Simulation summary

Task: estimate the PBEsol on HSE06 geometries result for a Tc dopant on an Al site (Tc_Al) in wurtzite AlN (charge -2, spin 2, about Cs symmetry, nucleus: Al with 4 N at 1.81 to 1.90 Å, 3.24 Å from the atom with the most spin) (remark: the isotropic part lacks core polarization).
Answer: isotropic ²⁷Al hyperfine coupling a 5.76 MHz and axial ²⁷Al hyperfine coupling b (A∥ = a + 2b) 0.53 MHz